{"compound": "the reaction TiCl4* + SiCl3* → TiCl3* + SiCl4* on Si-terminated C49-TiSi2(021) (axes a < c < b)", "method": "optB88-vdW//rev-vdW-DF2", "remark": "this method puts whole depositions too far uphill; the surface itself rearranges", "reaction energy (each species adsorbed separately) [eV]": -0.14}